At the r2SCAN level, CaPt3Ga4 (P4/mmm) shows a D(E) averaged from about 0.2 eV below to about 0.2 eV above EF of 0.403 states/eV per atom.